DFT results

Calculations on CsDyS2 (#194) with r²SCAN yield a max. principal κ_L (300 K, BTE, r2SCAN) of 4.36 W/(m·K).
Calculations on Ca2SiO4 (Fd-3m) with Boltzmann equation in the hybrid HSE06 yield a wave-like tunneling fraction of κ_L at 300 K from the Boltzmann transport equation with HSE06 of 6.03 %, a ratio of maximum to minimum directional lattice thermal conductivity at 300 K from the Boltzmann transport equation with HSE06 of 1.00, a lowest principal lattice thermal conductivity κ_lat at T = 300 K with the HSE06 hybrid functional of 8.10 W/(m·K), a mean relative phonon linewidth at 300 K (BTE, HSE06) of 2.22 % and a direction-averaged lattice thermal conductivity κ_lat at 300 K from the HSE06 phonon BTE of 8.06 W/(m·K).
Calculations on Li3Ni5O10 (#1) (temperature: 300, grain: 50) with Boltzmann equation in PET-OMat, on a structure that the potential relaxed and DFT didn't (remark: without scattering by spins) yield a κ_ph,b (300 K, MLIP + BTE) of 3.31 W/(m·K), a phonon thermal conductivity along the c axis at 300 K from the BTE with an ML potential of 3.83 W/(m·K) and a direction-averaged κ_L for 50 nm grains at 300 K from the phonon BTE with an MLIP of 3.59 W/(m·K).
Calculations on the (001) surface of scheelite-type yttrium arsenate with r²SCAN+rVV10 yield an ionization energy of 7.70 eV.